r²SCAN run on La2RhPd3As4 (P-4m2) finished: La 5d PDOS at E_F (states/eV/La atom) = 0.37, La 4f PDOS at E_F (states/eV/La atom) = 0.067, Rh 4d PDOS at E_F (states/eV/Rh atom) = 1.08, Pd 4d PDOS at E_F (states/eV/Pd atom) = 0.22, As 4s PDOS at E_F (states/eV/As atom) = 0.031, As 4p PDOS at E_F (states/eV/As atom) = 0.28